Crystal, Case, Theory, Remark, Result
the gas-phase reaction VCl3(NiPr2) → VCl3 + NiPr2, -, ωB97M-V//PBE0-D3(BJ), "not checked against measurements; unsure, as CCSD(T) disagrees", "bond dissociation enthalpy at 298 K 252.7 kJ mol⁻¹; ΔrG (298 K, 1 bar) 192 kJ mol⁻¹; ΔrG (500 K, 1 bar) 150 kJ mol⁻¹; ΔrG (700 K, 1 bar) 109 kJ mol⁻¹"
gas-phase reaction MgCp(SiMe3) → MgCp + SiMe3, -, ωB97M-V//PBE0-D3(BJ), not checked against measurements, "bond dissociation enthalpy at 298 K 252.4 kJ mol⁻¹; ΔrG (298 K, 1 bar) 210 kJ mol⁻¹; ΔrG (500 K, 1 bar) 179 kJ mol⁻¹; ΔrG (700 K, 1 bar) 148 kJ mol⁻¹"
gas-phase reaction Sn(iPr)4 → Sn(iPr)3 + iPr, -, CCSD(T)//PBE0-D3(BJ), -, bond dissociation enthalpy at 298 K 262.0 kJ mol⁻¹
gas-phase reaction Fe(triaz)2 → Fe(triaz) + triaz, "triaz: 1,3-diisopropyltriazenido", ωB97M-V//PBE0-D3(BJ), not checked against measurements; a ground state's spin is unsure, "bond dissociation enthalpy at 298 K 408.2 kJ mol⁻¹; ΔrG (298 K, 1 bar) 352 kJ mol⁻¹; ΔrG (500 K, 1 bar) 311 kJ mol⁻¹; ΔrG (700 K, 1 bar) 270 kJ mol⁻¹"
the gas-phase reaction In(tBu)3 → In(tBu)2 + tBu, -, ωB97M(2)//PBE0-D3(BJ), not checked against measurements, bond dissociation enthalpy at 298 K 212.4 kJ mol⁻¹
gas-phase reaction Ga(SiMe3)Cl2 → GaCl2 + SiMe3, -, ωB97M-V//PBE0-D3(BJ), not checked against measurements, "bond dissociation enthalpy at 298 K 308.0 kJ mol⁻¹; ΔrG (298 K, 1 bar) 261 kJ mol⁻¹; ΔrG (500 K, 1 bar) 227 kJ mol⁻¹; ΔrG (700 K, 1 bar) 193 kJ mol⁻¹"
gas-phase reaction ZnHPh → ZnH + Ph, -, ωB97M-V//PBE0-D3(BJ), not checked against measurements, "bond dissociation enthalpy at 298 K 346.9 kJ mol⁻¹; ΔrG (298 K, 1 bar) 301 kJ mol⁻¹; ΔrG (500 K, 1 bar) 269 kJ mol⁻¹; ΔrG (700 K, 1 bar) 238 kJ mol⁻¹"
the gas-phase reaction SiCp(NMe2)3 → SiCp(NMe2)2 + NMe2, -, CCSD(T)//PBE0-D3(BJ), not checked against measurements, bond dissociation enthalpy at 298 K 406.1 kJ mol⁻¹
gas-phase reaction Ti(SiMe3)Cl3 → TiCl3 + SiMe3, -, CCSD(T)//PBE0-D3(BJ), not checked against measurements, bond dissociation enthalpy at 298 K 198.4 kJ mol⁻¹
gas-phase reaction IrCp(CO)(NMe3) → IrCp(NMe3) + CO, -, ωB97M-V//PBE0-D3(BJ), "not checked against measurements; a species has a lower, rearranged form", "bond dissociation enthalpy at 298 K 262.6 kJ mol⁻¹; ΔrG (298 K, 1 bar) 210 kJ mol⁻¹; ΔrG (500 K, 1 bar) 175 kJ mol⁻¹; ΔrG (700 K, 1 bar) 139 kJ mol⁻¹"
gas-phase reaction Ti(MeCp)Cl3 → Ti(MeCp)Cl2 + Cl, -, PBE0-D3(BJ), -, bond dissociation enthalpy at 298 K 348.6 kJ mol⁻¹; reaction entropy at a temperature of 298 K and a pressure of 1 bar 150 J/(mol K)
gas-phase reaction La(NHMe)3 → La(NHMe)2 + NHMe, -, r2SCAN-D4//PBE0-D3(BJ), not checked against measurements, bond dissociation enthalpy at 298 K 339.2 kJ mol⁻¹
the gas-phase reaction AlMe2(NHiPr) → AlMe2 + NHiPr, -, r2SCAN-D4//PBE0-D3(BJ), not checked against measurements, bond dissociation enthalpy at 298 K 402.7 kJ mol⁻¹
gas-phase reaction InCl3(NMe3) → InCl3 + NMe3, -, ωB97M(2)//PBE0-D3(BJ), this method missed its lab check, bond dissociation enthalpy at 298 K 155.2 kJ mol⁻¹
gas-phase reaction BCl2(Me-amd) → BCl(Me-amd) + Cl, "Me-amd: N,N'-dimethylacetamidinato", ωB97M(2)//PBE0-D3(BJ), not checked against measurements, bond dissociation enthalpy at 298 K 437.2 kJ mol⁻¹
the gas-phase reaction TiCl4(AsH3) → TiCl4 + AsH3, -, r2SCAN-D4//PBE0-D3(BJ), not checked against measurements, bond dissociation enthalpy at 298 K 3.2 kJ mol⁻¹